Computed values

gas-phase reaction Pb(OEt)2 → Pb(OEt) + OEt
functional: a collision-limit estimate on PBE0-D3(BJ)
remark: not checked against measurements
log10 of an upper bound on the high-pressure rate constant in s⁻¹ at 200 °C: -8.5
log10 of an upper bound on the high-pressure rate constant in s⁻¹ at 300 °C: -3.5
log10 of an upper bound on the high-pressure rate constant in s⁻¹ at 400 °C: 0.0

gas-phase reaction Ga(dmp) → Ga + dmp, dmp: 3-dimethylaminopropyl
functional: a collision-limit estimate on ωB97M(2)//PBE0-D3(BJ)
remark: not checked against measurements
log10 of an upper bound on the high-pressure rate constant in s⁻¹ at 200 °C: -15.1
log10 of an upper bound on the high-pressure rate constant in s⁻¹ at 300 °C: -9.4
log10 of an upper bound on the high-pressure rate constant in s⁻¹ at 400 °C: -5.4

the gas-phase reaction AlMe3(PH3) → AlMe3 + PH3
functional: a collision-limit estimate on ωB97M-V//PBE0-D3(BJ)
remark: not checked against measurements; at the collision or kT/h limit
log10 of an upper bound on the high-pressure rate constant in s⁻¹ at 200 °C: 13.0
log10 of an upper bound on the high-pressure rate constant in s⁻¹ at 300 °C: 13.1

gas-phase reaction Hf(NHMe)(NMe2)3 → Hf(NMe2)3 + NHMe
functional: a collision-limit estimate on PBE0-D3(BJ)
remark: not checked against measurements
log10 of an upper bound on the high-pressure rate constant in s⁻¹ at 200 °C: -24.9
log10 of an upper bound on the high-pressure rate constant in s⁻¹ at 300 °C: -17.3
log10 of an upper bound on the high-pressure rate constant in s⁻¹ at 400 °C: -12.0

the gas-phase reaction MoCl5(NiPr2) → MoCl5 + NiPr2
functional: a collision-limit estimate on ωB97M-V//PBE0-D3(BJ)
remark: not checked against measurements; unsure, as CCSD(T) disagrees; spin-contaminated; at the collision or kT/h limit
log10 of an upper bound on the high-pressure rate constant in s⁻¹ at 400 °C: 13.1

gas-phase reaction SnMe3 → SnMe2 + Me
functional: a collision-limit estimate on CCSD(T)//PBE0-D3(BJ)
remark: not checked against measurements
log10 of an upper bound on the high-pressure rate constant in s⁻¹ at 200 °C: 0.1
log10 of an upper bound on the high-pressure rate constant in s⁻¹ at 300 °C: 3.2
log10 of an upper bound on the high-pressure rate constant in s⁻¹ at 400 °C: 5.4

gas-phase reaction AsI3 → AsI2 + I
functional: a collision-limit estimate on CCSD(T)//PBE0-D3(BJ)
remark: not checked against measurements
log10 of an upper bound on the high-pressure rate constant in s⁻¹ at 200 °C: -2.5
log10 of an upper bound on the high-pressure rate constant in s⁻¹ at 300 °C: 0.9
log10 of an upper bound on the high-pressure rate constant in s⁻¹ at 400 °C: 3.3

the gas-phase reaction SnI3 → SnI2 + I
functional: a collision-limit estimate on r2SCAN-D4//PBE0-D3(BJ)
remark: not checked against measurements
log10 of an upper bound on the high-pressure rate constant in s⁻¹ at 200 °C: 3.6
log10 of an upper bound on the high-pressure rate constant in s⁻¹ at 300 °C: 5.8
log10 of an upper bound on the high-pressure rate constant in s⁻¹ at 400 °C: 7.4

the gas-phase reaction Fe(C6H6)(dmbd) → Fe(C6H6) + dmbd, dmbd: 2,3-dimethylbutadiene
functional: a collision-limit estimate on r2SCAN-D4//PBE0-D3(BJ)
remark: not checked against measurements; the functionals disagree widely
log10 of an upper bound on the high-pressure rate constant in s⁻¹ at 200 °C: -10.0
log10 of an upper bound on the high-pressure rate constant in s⁻¹ at 300 °C: -4.8
log10 of an upper bound on the high-pressure rate constant in s⁻¹ at 400 °C: -1.1

the gas-phase reaction VBr2 → VBr + Br
functional: a collision-limit estimate on r2SCAN-D4//PBE0-D3(BJ)
remark: not checked against measurements
log10 of an upper bound on the high-pressure rate constant in s⁻¹ at 200 °C: -27.1
log10 of an upper bound on the high-pressure rate constant in s⁻¹ at 300 °C: -19.5
log10 of an upper bound on the high-pressure rate constant in s⁻¹ at 400 °C: -14.1

gas-phase reaction LaEtCl2 → LaCl2 + Et
functional: a collision-limit estimate on ωB97M-V//PBE0-D3(BJ)
remark: not checked against measurements
log10 of an upper bound on the high-pressure rate constant in s⁻¹ at 200 °C: -11.8
log10 of an upper bound on the high-pressure rate constant in s⁻¹ at 300 °C: -6.4
log10 of an upper bound on the high-pressure rate constant in s⁻¹ at 400 °C: -2.6

gas-phase reaction ZnFCl → ZnF + Cl
functional: a collision-limit estimate on CCSD(T)//PBE0-D3(BJ)
remark: not checked against measurements
log10 of an upper bound on the high-pressure rate constant in s⁻¹ at 200 °C: -30.8
log10 of an upper bound on the high-pressure rate constant in s⁻¹ at 300 °C: -22.6
log10 of an upper bound on the high-pressure rate constant in s⁻¹ at 400 °C: -16.8